crystal, theory, remark, harmonic Gibbs free energy of adsorption at 10 Pa and 200 °C [eV], harmonic Gibbs free energy of adsorption at 10 Pa and 300 °C [eV], harmonic Gibbs free energy of adsorption at 10 Pa and 400 °C [eV]
HI surface species on a NiAl(100) slab with aluminum termination, r²SCAN+rVV10//rev-vdW-DF2, "the same calculation in rev-vdW-DF2 missed its lab check on binding energies; some starts fell apart, so it may be short-lived", 0.71, 0.91, 1.11
"CH2NH on η2-CuAl(001), Al/Cu termination, axes chosen so that b < c < a", optB88-vdW//rev-vdW-DF2, the same calculation in rev-vdW-DF2 missed its lab check on binding energies, -0.94, -0.67, -0.40